First-principles data

Task: estimate the r2SCAN result for Y2GaSi (P21/m, No. 11).
Answer: shear modulus 61.9 GPa, Young's modulus 148 GPa, Poisson ratio 0.20, density 5.02 g/cm³, hydrostatic bulk modulus 82.2 GPa and universal anisotropy index 0.25

Task: estimate the r2SCAN result for CdPdF4 (I4/mcm, No. 140).
Answer: field gradient Vzz (Cd) 4.11 ×10²¹ V/m², field gradient's asymmetry (Cd) 0.00, field gradient Vzz (F) 12.0 ×10²¹ V/m² and field gradient's asymmetry (F) 0.72

Q: What does GW (G0W0@r2SCAN) give for Ga2GeO5 (Pnnm, No. 58)?
A: The calculated band gap is 5.36 eV.

Task: estimate the r2SCAN result for Y4Rh2Zn (P4/mmm).
Answer: absorption of a small sphere in water (400 to 700 nm) 22 μm²/μm³ and absorption of a small sphere in water (700 to 1350 nm) 5.9 μm²/μm³

Q: What does r2SCAN give for Y2Co2SnSiC (Cm)?
A: The states at Fermi level with spin-orbit coupling is 0.50 per eV per atom.

Task: estimate the r2SCAN result for Sr3Os2O9 (R-3m, No. 166).
Answer: states at the Fermi level 0.42 per eV per atom

Task: estimate the r2SCAN result for KAlW2O8 (P-3m1).
Answer: calculated least direct gap with spin-orbit coupling 5.16 eV

Task: estimate the r2SCAN+U result for Li3MnO2F2 (Cmmm, No. 65).
Answer: energy of formation -2.65 eV/atom

Q: What does r2SCAN+rVV10 give for IrAsTe4 (P2/m, No. 10)?
A: The energy of formation is -0.16 eV/atom.

Q: What does r2SCAN give for Y2Pt3GaSn4 (P-4m2, No. 115)?
A: The colour CIELAB (L*) is 78, the colour CIELAB (a*) is 0.00, the colour CIELAB (b*) is 1 and the colour CIELAB (C*) is 1.

Task: estimate the r2SCAN result for Li4NBr (R-3m, No. 166).
Answer: hole mass (in the ab plane) 0.99 m_e

Task: estimate the r2SCAN result for BaRh3B2 (P6/mmm, No. 191).
Answer: reflectance (450 nm) 40 %, reflectance (550 nm) 47 %, reflectance (633 nm) 52 % and reflectance (650 nm) 53 %